a-SiN:H with 20 at.% H (Si₄₄N₆₂H₂₆ model), reaction Si-N + H2 → Si-H + H-N of one molecule with one Si-N bond, attack on the Si of an SiN4 unit at one 1.75 Å bond chosen for a low saddle point, leaving N shared by 3 Si at 116° and 133° to that bond by rev-vdW-DF2 on r2SCAN+rVV10 geometries (remark: barely checked against measurements; the glass is a bond-switching model; other bonds change too; probably about 0.2 eV too low, to judge by coupled cluster on molecules; the attacked bond doesn't fully break) => transition-state energy relative to the gas-phase molecule and pristine glass 1.29 eV, activation energy relative to the molecule's lowest-energy state next to the bond 1.19 eV
PF₃* adlayer on β-Mo₂N(001) (Mo/N termination), lateral cell area: 1.08 nm² by RPBE//rev-vdW-DF2 (remark: not checked against measurements) => E_ads per adsorbate at 5.6 nm⁻² (average, negative = bound) -0.44 eV
melt-quenched amorphous InGaZnO₄ (quench rate 270 K/ps), Zn atom (with a share of the trapped electrons; neighbours O at 1.96, 2.10 and 2.49 Å; nearest metal Ga at 2.60 Å; 2.11 Å from the defect) at an O vacancy holding one H (charge -1; as H on metal; the missing O was bonded to 2 In and 2 Zn; nearest metals Zn at 1.8 Å, In at 2.1 Å, Zn at 2.1 Å, In at 2.4 Å and Ga at 3.3 Å) by LAK ΔSCF on r2SCAN geometries (remark: not checked against measurements; a learned potential made the glass; it may ionize in a larger cell; metals trap two of the electrons, and in HSE06 such forms are almost never as stable as charge +1; without the cell's charged background, about 0.2 eV higher per unit of positive charge) => XPS chemical shift ΔE_b of the Zn 2p level relative to its mean in the defect-free film 0.10 eV
a free-standing (001) film of 6 cation layers cut from antipolar orthorhombic (Pbca) Hf0.5Zr0.5O2, indexed on a 10.0 × 5.2 × 5.1 Å cell, Hf and Zr in alternate planes, at -3% biaxial strain, bare by r2SCAN+rVV10 (remark: not checked against measurements) => ECoN in cation layer 1 from the surface (mean of both sides) 5.1, ECoN in cation layer 2 from the surface (mean of both sides) 6.7, ECoN in cation layer 3 from the surface (mean of both sides) 6.8
non-crystalline HfO₂ with 6.7 F atoms per square nanometre, ligand transfer F* + SnCl4 → Cl* + SnFCl3, which hands Cl to a top Hf atom (originally bonded to 5 F and 1 O), A = 1.19 nm² per surface cell by transition-state theory on ωB97M-V//r2SCAN+rVV10 (remark: r2SCAN+rVV10 missed its lab check on barriers; a higher saddle may lie on the way; a lower path may exist; one patch of a glass that a learned potential made; the barrier may be largely the molecule's release from another site; the products lie above the transition state; the surface is metastable, as it has a lower form) => log10 of the rate of passing over the activation barrier in s⁻¹ per available site, gas reactant at 1 Torr, 250 °C 3.2, log10 of the rate of passing over the activation barrier in s⁻¹ per available site, gas reactant at 1 Torr, 350 °C 2.6, log10 of the rate coefficient in s⁻¹ for crossing the activation barrier from the adsorbed state, 150 °C 3.3, log10 of the rate coefficient in s⁻¹ for crossing the activation barrier from the adsorbed state, 250 °C 4.9, log10 of the rate coefficient in s⁻¹ for crossing the activation barrier from the adsorbed state, 350 °C 6.1
a C dangling bond (backed by three Si) with added H near the interface of SiO2 on the polar faces of 4H-SiC (model 2), 1.0 Å into the 4H-SiC from interface 2, the C face, (000-1), of 4H-SiC against SiO2 by DFT-r2SCAN (remark: one site in one model; shallow levels aren't counted; a lower structure may be missing) => q (stable for all E_F in the 4H-SiC gap) 0.00 e
YAu2Si2 in I4/mmm, r2SCAN structure by HSE06 + Boltzmann transport with a constant mean free path (remark: the same calculation in r2SCAN missed its lab check) => 295 K ordinary Hall coeff. (low field, B along a, − for electrons, + for holes) 4.44 ×10⁻¹⁰ m³/C, ordinary weak-field Hall coefficient at 295 K with the field along the c axis (negative for electron-like carriers) 2.43 ×10⁻¹⁰ m³/C, direction-averaged ordinary low-field Hall coefficient R_H at 295 K (negative for electrons) 3.77 ×10⁻¹⁰ m³/C
L12 scandium trialuminide in Pm-3m, Sb-for-Sc substitution by DFT-r2SCAN (remark: not checked against measurements) => isotropic elastic dipole (positive for lattice expansion) 6.0 eV
α-gallium(III) oxide, interstitial Ta atom by G₀W₀@r2SCAN + r2SCAN relaxation energies (remark: a lower state may be missing; spin-orbit coupling matters here, and is left out; less sure for a partly filled d or f shell; an unsure finite-size correction; the host's gap may be too narrow; not converged with the cell's size; not checked against measurements) => (3+/5+) thermodynamic transition level above the valence band edge 3.49 eV
gas-phase dissociative ionization e⁻ + SiCpCl → SiCp + Cl⁺ + 2 e⁻ by B2GP-PLYP-D3(BJ)//ωB97X-D3(BJ) (remark: not checked against measurements) => thermochemical threshold E_th(0 K) 17.39 eV
a-In-Zn-O (cation ratio In:Zn = 1:3), O atom (bonded to 2 In and 2 Zn; 3.54 Å from the defect) at an O vacancy (charge 0; the missing O was bonded to 2 In and 1 Zn; nearest metals Zn at 1.6 Å, In at 1.9 Å, In at 2.3 Å, Zn at 2.7 Å and Zn at 3.1 Å) by LAK on r2SCAN geometries (remark: such values missed their lab check; a learned potential made the glass; it may ionize in a larger cell) => ¹⁷O quadrupolar coupling constant C_Q 3.10 MHz
sapphire (aluminum oxide), interstitial C atom, total magnetic moment 0 μB for q = 0 and 1 μB for q = -1 by HISS (remark: a lower electronic state was found; such values missed their lab check) => E(q = 0, R_eq of q = -1) − E(q = 0, R_eq of q = 0) 1.86 eV, S_HR in charge state 0, from the geometry of charge state -1 32, effective phonon frequency ħΩ for charge state 0 in the 0/-1 configuration coordinate diagram 52 meV, E(q = -1, R_eq of q = 0) − E(q = -1, R_eq of q = -1) 1.82 eV, S_HR in charge state -1, from the geometry of charge state 0 30, effective phonon frequency ħΩ for charge state -1 in the 0/-1 configuration coordinate diagram 55 meV
m-ZrO₂(-111) hydroxylated with 4.5 bridging OH nm⁻², reaction [C4H10O3P]H* + Hf(NMe2)4 → [C4H10O3P]Hf(NMe2)3* + HNMe2 (Hf(NMe2)4 = tetrakis(dimethylamido)hafnium) at a full inhibitor layer of butylphosphonic acid (bound by BuPO3H2 + OH* → PC4H10O3* + H2O; 4.5 per nm²), less one molecule per cell,, 10 Pa gas pressure, 1.33 nm² cell by transition-state theory on r2SCAN+rVV10 (remark: not checked against measurements; a chelated product may be lower; the reference layer relaxed to a lower form; with estimated vibrations) => Arrhenius activation energy for desorption of the gaseous product at 250 °C 0.84 eV, log10(ν_des / s⁻¹) of the gaseous product at 250 °C 19.5, log10 of the desorption rate constant of the gaseous product in s⁻¹ at 250 °C 11.4
gaseous MoO2Cl(OH), name: chloro(hydroxo)dioxomolybdenum by CCSD(T)//ωB97X-D3(BJ) (remark: not checked against measurements) => IP_vert 11.88 eV, adiabatic ionization potential 11.42 eV, vertical electron affinity 0.94 eV, adiabatic electron affinity 2.06 eV, vertical detachment energy of the anion 2.80 eV
CCHCH₂CCCHCHC* fragmentation step giving CCH₂CHC* + CCHCHC* on an Rh(211) slab by r2SCAN+rVV10//rev-vdW-DF2 (remark: the same calculation in rev-vdW-DF2 missed its lab check; the slab's lower magnetic state isn't used) => activation energy from the adsorbed reactant 1.55 eV
splitting of a free SiH₂Br molecule into neutral SiH₂ and Br fragments by PBE0-D3(BJ)//ωB97X-D3(BJ) (remark: not checked against measurements) => bond dissociation energy (BDE) at 0 K 3.23 eV
gaseous B2(OH)4, name: tetrahydroxydiboron by ωB97M-V//ωB97X-D3(BJ) => O 2p weight in the hole orbital created by vertical ionization 43 %, B 2p weight in the hole orbital created by vertical ionization 30 %, B 2s weight in the hole orbital created by vertical ionization 14 %, H 1s weight in the hole orbital created by vertical ionization 5 %, vacated-MO fraction outside the free atoms' occupied AO shells (vertical ionization) 5 %, RMS radius of the orbital vacated by vertical ionization 1.7 Å
tantalum nitride in P-6m2, WC-type crystal, [10-10] tensile test, cell otherwise free to relax by DFT-r2SCAN => lateral strain ε_lat parallel to [-12-10] at 1% axial extension -0.3 %, lateral strain ε_lat parallel to [-12-10] at 2.5% axial extension -0.6 %, lateral strain ε_lat parallel to [-12-10] at 5% axial extension -1.1 %, lateral strain ε_lat parallel to [-12-10] at 7.5% axial extension -1.5 %, lateral strain ε_lat parallel to [-12-10] at 10% axial extension -1.9 %, lateral strain ε_lat parallel to [-12-10] at 12.5% axial extension -2.2 %
H-decorated O vacancy near the interface of amorphous Al₂O₃ on amorphous InGaZnO₄, a-InGaZnO₄ side of interface 1, d = 2.4 Å by DFT-HSE06 (remark: one site in one model; the passivant doesn't stay bonded at the defect; its depth differs with its charge) => net magnetic moment (spin only) in charge state +2 1 μB, shortest bond length of the H atom, to O, charge state +2 0.968 Å, q_IAO(H), charge state +2 0.38 e, Hirshfeld spin population of the most spin-polarized atom, Ga, charge state +2 0.53 μB
wurtzite GaN in P63mc, interstitial F next to interstitial H, charge +1, spin 1/2, about C1 symmetry, nucleus: Ga with 4 N at 1.90 to 1.94 Å, 1.9 Å from the atom with the most spin by DFT-HSE06 (remark: a lower, rearranged state exists; the isotropic part lacks core polarization) => ⁶⁹Ga A-tensor eigenvalue of least magnitude -76.4 MHz, ⁶⁹Ga principal hyperfine coupling constant (second largest in magnitude) -83.7 MHz, gallium-69 hyperfine parameter along the principal axis of strongest coupling -89.7 MHz
W(110) with 0.9 I/nm² on the terrace, etch step *WI3 + *I → WI4(g) (the W is an adatom, and takes I from the terrace), A = 1.13 nm² per surface cell by RPBE//r2SCAN+rVV10 (remark: not checked against measurements; the open-shell product is less sure) => energy cost of releasing the gaseous product from its lowest adsorbed form found 4.70 eV
a-In-Zn-O (cation ratio In:Zn = 1:2), O atom (bonded to 2 In and 2 Zn; 3.53 Å from the defect) at interstitial H (charge +1; as a hydroxyl; nearest metals Zn at 2.3 Å, Zn at 2.4 Å, In at 2.4 Å, Zn at 2.4 Å and In at 2.8 Å) by DFT-r2SCAN (remark: not checked against measurements; a learned potential made the glass; without the cell's charged background, about 0.2 eV higher per unit of positive charge; with the core hole its sign may differ) => ΔE_B(O 1s, initial state) with respect to the pristine-film O average 0.18 eV, initial-state oxygen 1s core-electron binding energy minus that of the same atom without the defect 0.10 eV
a-In-Ga-O (cation ratio In:Ga = 1:1), Ga atom (neighbours O at 1.84, 1.88, 1.90 and 2.08 Å; nearest metal Ga at 2.85 Å; 2.0 Å from the defect) at an O vacancy (charge +1; the missing O was bonded to 1 In and 2 Ga; nearest metals Ga at 1.7 Å, Ga at 2.0 Å, In at 2.3 Å, In at 3.5 Å and In at 3.5 Å) by HSE06 on r2SCAN geometries (remark: a learned potential made the glass; this form is never the stable one in HSE06) => spin-up minus spin-down s-electron count in the atomic PAW sphere 0.042 electrons, l = 1 projected spin population in the atom's PAW augmentation sphere 0.050 electrons, d-orbital spin population in the atom's PAW sphere 0.013 electrons
gaseous Ir(CO)⁻, anion of: carbonyliridium by ωB97M-V//ωB97X-D3(BJ) => ground state multiplicity M 1
a-In–Ga–Zn–O with cation ratio In:Ga:Zn = 1:3:2, O atom (bonded to 1 In, 1 Ga and 2 Zn; to 2 Ga and 1 Zn without the defect; 3.49 Å from the defect) at an O vacancy holding one H (charge -1; as H on metal; the missing O was bonded to 1 In, 1 Ga and 1 Zn; nearest metals Zn at 1.8 Å, In at 2.3 Å, Ga at 2.8 Å, Zn at 3.2 Å and Ga at 3.5 Å) by HSE06 on r2SCAN geometries (remark: such values missed their lab check; a learned potential made the glass; metals trap two of the electrons, and in HSE06 such forms are almost never as stable as charge +1; includes a lasting rearrangement of the glass; the sign means little, as η is near 1) => ¹⁷O quadrupolar coupling constant C_Q 3.32 MHz
reaction Nb(CH3O)5(g) + Si2H6(g) → NbSi2(s) + 5 CO(g) + 21/2 H2(g) by optB88-vdW//rev-vdW-DF2 (remark: this method missed its lab check, putting depositions too far uphill) => reaction energy (electronic) 9.39 eV, reaction free energy at 200 °C with each gas at 1 bar -0.61 eV, reaction free energy at 300 °C with each gas at 1 bar -2.29 eV, reaction free energy at 400 °C with each gas at 1 bar -3.97 eV
aluminum nitride in P6₃mc, Al primary knock-on atom (PKA), hexagonal wurtzite lattice, struck atom bound to 4 nitrogen atoms, cell of 192 atoms at 0 K, knocked in the [0.91 -0.22 -0.69 -1] direction, 48° from heading straight for a bonded atom, initial line of flight missing the nitrogen atom 4.3 Å ahead by 0.9 Å by r2SCAN molecular dynamics (remark: not checked against measurements) => total formation energy of the relaxed defects left by a recoil of 42.8 eV 11.44 eV
bare Ru(0001), reaction C2H5S* → C2H4 + SH* at a full inhibitor layer of ethanethiol (bound by EtSH → C2H5S* + ½ H2; 6.3 per nm²), 1.57 nm² cell by transition-state theory on optB88-vdW//r2SCAN+rVV10 (remark: r2SCAN+rVV10 missed its lab check on layers' densities and losses; a higher saddle may lie on the way; the path was followed in a higher electronic state; the saddle covers only part of the step; with estimated vibrations) => Arrhenius activation energy E_a,f of the forward step, T = 250 °C 1.52 eV, log10(k_f/s⁻¹) at 250 °C -1.5, log10 of the reverse rate constant in s⁻¹ at 250 °C 7.9
bixbyite indium(III) oxide, Ni-for-In substitution, 8a site, CN = 6 (O), d_avg = 2.18 Å by DFT-HSE06 => closest nickel–oxygen distance, charge state +1 1.93 Å, off-centre displacement of the Ni atom at charge +1 0.00 Å, closest nickel–oxygen distance, charge state 0 1.96 Å, off-centre displacement of the Ni atom at charge 0 0.00 Å, closest nickel–oxygen distance, charge state -1 2.13 Å, off-centre displacement of the Ni atom at charge -1 0.00 Å
ordered In₀.₁₂₅Al₀.₈₇₅N in Cm, Ru-for-In substitution, alloy with ordered site occupancies by DD-RSH-CAM => closest ruthenium–nitrogen distance, charge state +3 1.84 Å, off-centre displacement of the Ru atom at charge +3 0.04 Å, closest ruthenium–nitrogen distance, charge state +2 1.86 Å, off-centre displacement of the Ru atom at charge +2 0.08 Å, closest ruthenium–nitrogen distance, charge state +1 1.92 Å, off-centre displacement of the Ru atom at charge +1 0.08 Å
bare β-Si3N4(0001), surface Si atom (bonded to 3 N, and to N of the adsorbate; 0.3 Å below the adsorbate-free surface's top heavy atom) beside intact adsorbed aniline, coverage 0.67 per nm² by HSE06 ΔSCF on r2SCAN+rVV10 geometries (remark: its lab check passed, but had no case like this; the surface is metastable, as it has a lower form) => Si 2p3/2 core-level binding energy (CLBE, from the surface's pre-adsorption vacuum level, aligned to one measured peak) 106.96 eV, Si 2p3/2 core-level shift with respect to the substrate line 0.15 eV
single O atom inserted into amorphous TiSi, mean over cells, at the highest saddle of the easiest endless path by DFT-r2SCAN (remark: a learned potential made the glass) => distance from O to the nearest host atom 1.70 Å, coordination number of O 4